{"formula": "monoclinic BiInO4", "sg": "No. 14", "case": "temperature: 300", "xc": "Boltzmann equation in the hybrid HSE06", "direction-averaged lattice thermal conductivity κ_lat at 300 K from the HSE06 phonon BTE [W m⁻¹ K⁻¹]": 16.73, "LTC in the most thermally resistive direction at 300 K from the phonon Boltzmann equation at the HSE06 level [W m⁻¹ K⁻¹]": 14.85, "lattice thermal conductivity anisotropy ratio κ_max/κ_min at 300 K (BTE, HSE06)": 1.37, "mean frequency-normalised phonon linewidth at 300 K from HSE06 Boltzmann transport [%]": 1.19, "HSE06 BTE fraction of phonon thermal conductivity arising from intermode tunneling at 300 K [%]": 1.62}
{"formula": "cubic trimagnesium dinitride", "xc": "r2SCAN+rVV10", "density [g/cm^3]": 2.75, "E_hull (compound itself excluded from the hull) [meV/atom]": -375, "cohesive energy per atom [eV/atom]": 3.97, "experiment": "density = 2.712 g/cm³ (Mn2O3 type), cohesive energy = 439.58 kcal/mol (0 K)"}
{"formula": "Ca2ZrO4", "sg": "Pbca", "case": "temperature: 300", "xc": "r2SCAN", "phonon thermal conductivity along the c axis at 300 K from r2SCAN Boltzmann transport calculations [W m⁻¹ K⁻¹]": 4.50}
{"formula": "orthorhombic ScZr2N3", "sg": "No. 71", "case": "spin-orbit: if heavy", "xc": "linear response in r2SCAN", "dimensionless e-ph coupling constant": 0.53}
{"formula": "orthorhombic TaRhP", "sg": "No. 62", "xc": "r2SCAN", "width of the spectral range with hyperbolic behavior [eV]": 0.00, "C* (CIE L*C*h)": 2, "L*": 76.6, "red–green coordinate a*": 1, "CIELAB yellow-blue coordinate b*": 2, "smallest principal plasma frequency ħω_p [eV]": 3.08}
{"formula": "Ce5Ti2O12", "sg": "C2/m", "xc": "r2SCAN", "mean atomic volume [Å³ per atom]": 14}
{"formula": "monoclinic LaIn3S6", "sg": "No. 11", "xc": "Boltzmann equation in r2SCAN+rVV10", "relative coherence contribution to the lattice thermal conductivity at 300 K (BTE, r2SCAN) [%]": 18.28, "max/min LTC anisotropy at 300 K (DFT-r2SCAN + BTE)": 1.99, "κ_lat along the lowest-conductivity axis (T = 300 K, BTE, r²SCAN) [W m⁻¹ K⁻¹]": 1.06, "r2SCAN Boltzmann-equation mean phonon linewidth relative to frequency at 300 K [%]": 3.65, "direction-averaged lattice contribution to the thermal conductivity at 300 K from Boltzmann transport theory at the r2SCAN level [W m⁻¹ K⁻¹]": 1.55}
{"formula": "anti-Th3P4-type Pr4Bi3", "xc": "r2SCAN+rVV10", "density [g/cm^3]": 8.60, "E_hull (compound itself excluded from the hull) [meV/atom]": 22, "Fermi-level density of states [per eV per atom]": 0.82}
{"formula": "Sc3S4", "sg": "I4/mmm", "xc": "phonons alone in r2SCAN, at 300 K", "electron MFP at 300 K [nm]": 9.3, "electron-phonon resistivity ρe-ph at T = 300 K [μΩ·cm]": 25.62}
{"formula": "orthorhombic TaFeB3", "sg": "No. 63", "xc": "r2SCAN", "density [g/cm^3]": 10.22, "E_hull (compound itself excluded from the hull) [meV/atom]": 37, "cohesive energy per atom [eV/atom]": 6.77, "Fermi-level density of states [per eV per atom]": 0.29}
{"formula": "orthorhombic Nd2Zn2Ga3", "sg": "No. 63", "xc": "r2SCAN", "remark": "4f moments left out", "net spin moment [μ_B/atom]": 0.0}
{"formula": "Si2Se", "sg": "Cmcm", "xc": "r2SCAN", "mean atomic volume [Å³ per atom]": 24}
{"formula": "monoclinic SrSiN2", "sg": "No. 14", "xc": "r2SCAN+rVV10", "net spin moment [μ_B/atom]": 0.0}
{"formula": "orthorhombic Ga5As3Te3", "sg": "No. 25", "xc": "r2SCAN+rVV10, from the elastic constants", "polycrystalline P-wave velocity VP [km s⁻¹]": 4.17, "polycrystalline shear wave velocity vs [km s⁻¹]": 2.44, "θD from the elastic constants Cij [K]": 269}
{"formula": "hexagonal V3GaC2", "sg": "No. 194", "xc": "r2SCAN", "net spin moment [μ_B/atom]": 0.0}
{"formula": "monoclinic bismuth tetroxide", "sg": "No. 15", "case": "(001) slab", "xc": "r2SCAN+rVV10", "specific surface energy [J m-2]": 1.0}
{"formula": "Ni5Si3", "sg": "P63/mcm", "xc": "isotropic Eliashberg theory in r2SCAN", "isotropic Eliashberg Tc (r2SCAN, SOC-corrected where applicable) [K]": 0.0}
{"formula": "rhombohedral ordered As2Te1.5Se1.5", "sg": "No. 160", "xc": "AMSET without the carriers' screening of phonons (r2SCAN's bands fitted to HSE06's, with spin-orbit coupling)", "hole mobility at 600 K (AMSET) [cm²/Vs]": 15, "S (AMSET, p = 10¹⁹ cm⁻³, T = 600 K) [μV K⁻¹]": 438, "hole mobility μh at 600 K along the second-highest-mobility axis (AMSET) [cm²/Vs]": 19, "1/τ_POP (holes, pure crystal, 600 K) [per ps]": 134.8, "fraction of hole scattering due to polar phonons in the pure crystal at 600 K [%]": 84, "best-to-worst-axis S²σ ratio at 600 K from AMSET, at the hole concentration that maximises the best-axis S²σ": 3.4}
{"formula": "AgGa2AsSe2", "sg": "I-4m2", "xc": "phonons at Γ and the response to a field (r2SCAN)", "relative permittivity εr (static, AMSET input)": 12.3, "effective polar-optical-phonon (POP) energy [meV]": 24}
{"formula": "cubic Y4ZnTe3", "sg": "No. 221", "xc": "r2SCAN+rVV10", "mean atomic volume [Å³ per atom]": 28}
{"formula": "KInBr4", "sg": "Pnna", "xc": "a calculation of effective masses (r2SCAN on HSE06's structure, without spin-orbit coupling)", "electron effective mass for density of states calculations [m₀]": 0.52, "hole DOS mass [m₀]": 4.11, "⟨mh*⟩ [m₀]": 4.74, "smallest splitting between the lowest and next conduction bands near the conduction band minimum [eV]": 0.31, "smallest principal value of the conduction-band effective mass tensor [m₀]": 0.48, "largest principal value of the conduction-band effective mass tensor [m₀]": 0.58}
{"formula": "monoclinic Cu2In2Te3S", "sg": "No. 5", "xc": "r2SCAN+rVV10", "mean atomic volume [Å³ per atom]": 27}
{"formula": "tetragonal Sc4GeSe3", "sg": "No. 139", "xc": "r2SCAN, with independent particles", "k_film(365 nm)": 1.63, "thin-film refractive index (n) at λ = 365 nm": 2.27}
{"formula": "cubic Y4AuTe3", "sg": "No. 221", "case": "temperature: 300", "xc": "Boltzmann equation in r2SCAN+rVV10", "remark": "without scattering by electrons; metallic, and in good metals electrons carry most of the heat; the lattice part leaves out scattering by electrons, so may be too high", "average κ_lat (r2SCAN+vdW, 300 K) [W m⁻¹ K⁻¹]": 10.25, "κ_lat along the lowest-conductivity axis (T = 300 K, BTE, r²SCAN) [W m⁻¹ K⁻¹]": 10.25, "max/min LTC anisotropy at 300 K (DFT-r2SCAN + BTE)": 1.00}